First-principles data

Task: estimate the rev-vdW-DF2 result for HfMoSeTe3 (P3m1) (+1% (0001) biaxial strain).
Answer: strain normal to the (0001) plane -0.898 %

Q: What does rev-vdW-DF2 give for BN (boron nitride) (P-6m2) (-1% (0001) biaxial strain)?
A: The strain normal to the (0001) plane is -0.122 %.

Q: What does rev-vdW-DF2 give for TaMoSe2Te2 (P3m1) (+1.6% biaxial strain in the (0001) plane)?
A: The strain normal to the (0001) plane is -0.694 %.

Task: estimate the DFT (LDA) result for ordered Ta0.5Nb0.5C (P-6) (-1.5% (0001) biaxial strain).
Answer: strain normal to the (0001) plane 1.177 %

Task: estimate the DFT (PBEsol) result for WMoAl10 (P312) (+2% biaxial strain in the (0001) plane).
Answer: strain normal to the (0001) plane -0.857 %

Task: estimate the DFT (PBEsol) result for ordered InP0.25As0.5Sb0.25 (R3m) (+2% (0001) biaxial strain).
Answer: strain normal to the (0001) plane -1.225 %

Task: estimate the rVV10 result for GeSc2Se2Te2 (R3m) (+2% (0001) biaxial strain).
Answer: strain normal to the (0001) plane -1.460 %

Q: What does DFT (PBEsol) give for the Pd-Ni compound PdNi (P-3m1) (-2% (0001) biaxial strain)?
A: The strain normal to the (0001) plane is 2.015 %.

Task: estimate the PBE+D3(BJ) result for ordered InTe0.5Se0.5 (R3m) (-3% (0001) biaxial strain).
Answer: strain normal to the (0001) plane 2.229 %

Q: What does DFT (PBE) give for rhombohedral LaGaO3 (R-3c) (+2.4% biaxial strain in the (0001) plane)?
A: The strain normal to the (0001) plane is -1.455 %.

Q: What does DFT (PBEsol) give for the yttrium indium aluminum nitride YInAlN3 (P3m1) (-2% (0001) biaxial strain)?
A: The strain normal to the (0001) plane is 1.027 %.

Task: estimate the PBE+D3(BJ) result for ordered In0.5Ga0.5S0.5Se0.5 (P3m1) (-1.5% (0001) biaxial strain).
Answer: strain normal to the (0001) plane 1.036 %

Task: estimate the DFT (PBE) result for MgZn2S2Se (P3m1) (-1.5% (0001) biaxial strain).
Answer: strain normal to the (0001) plane 1.012 %

Q: What does DFT (PBE) give for the magnesium zinc oxide MgZn2O3 (P3m1) (+1.5% (0001) biaxial strain)?
A: The strain normal to the (0001) plane is -1.530 %.

Task: estimate the DFT (PBEsol) result for wurtzite AlN (P63mc) (+0.5% biaxial strain in the (0001) plane).
Answer: strain normal to the (0001) plane -0.308 %

Task: estimate the DFT (PBEsol) result for the zirconium tantalum carbide ZrTa4C5 (R-3m) (-1.5% (0001) biaxial strain).
Answer: strain normal to the (0001) plane 1.145 %

Task: estimate the PBE+D3(BJ) result for HfNCl (R-3m) (+1.6% biaxial strain in the (0001) plane).
Answer: strain normal to the (0001) plane -1.185 %

Q: What does PBE+D3(BJ) give for the hafnium zirconium tin sulfide HfZrSnS6 (P3m1) (+2.25% (0001) biaxial strain)?
A: The strain normal to the (0001) plane is -1.194 %.

Q: What does PBE+D3(BJ) give for 2H-WSe2 (P63/mmc) (-1.5% biaxial strain in the (0001) plane)?
A: The strain normal to the (0001) plane is 0.606 %.

Q: What does DFT (PBE) give for Co2CrFe3O8 (R-3m) (-1.5% biaxial strain in the (0001) plane)?
A: The strain normal to the (0001) plane is 1.241 %.

Task: estimate the DFT (PBE) result for rhombohedral Cr2Se3 (R-3) (-1.2% biaxial strain in the (0001) plane).
Answer: strain normal to the (0001) plane 1.055 %

Q: What does DFT (PBEsol) give for TiO2 (titania) (P6422) (-3% (0001) biaxial strain)?
A: The strain normal to the (0001) plane is 3.869 %.

Q: What does DFT (PBEsol) give for 4H-zinc(II) sulfide (+1.6% (0001) biaxial strain)?
A: The strain normal to the (0001) plane is -1.017 %.

Q: What does DFT (PBE) give for ordered K0.5Na0.5Cl (P-3m1) (+1.5% (0001) biaxial strain)?
A: The strain normal to the (0001) plane is -0.688 %.

Q: What does DFT (PBEsol) give for In2CTe (R3m) (+1% (0001) biaxial strain)?
A: The strain normal to the (0001) plane is -0.481 %.

Q: What does DFT (PBEsol) give for GaBP2 (P3m1) (-1.6% (0001) biaxial strain)?
A: The strain normal to the (0001) plane is 0.438 %.

Task: estimate the DFT (LDA) result for In3GaSbP3 (R3m) (-1.5% biaxial strain in the (0001) plane).
Answer: strain normal to the (0001) plane 1.004 %

Task: estimate the DFT (PBE) result for alpha-silicon nitride (-1% (0001) biaxial strain).
Answer: strain normal to the (0001) plane 0.567 %

Q: What does DFT (PBE) give for the Ru-Ni-Bi compound RuNiBi2 (P-3m1) (+0.8% (0001) biaxial strain)?
A: The strain normal to the (0001) plane is -0.714 %.

Q: What does DFT (PBE) give for Cu6TeSe5 (P3m1) (+2% (0001) biaxial strain)?
A: The strain normal to the (0001) plane is -0.976 %.

Q: What does PBE+D3(BJ) give for ordered Zr0.5Ti0.5S2 (P-3m1) (+1.2% (0001) biaxial strain)?
A: The strain normal to the (0001) plane is -0.451 %.

Q: What does DFT (PBEsol) give for Mn3Ni3AsP2 (P-6) (-2.4% (0001) biaxial strain)?
A: The strain normal to the (0001) plane is 2.614 %.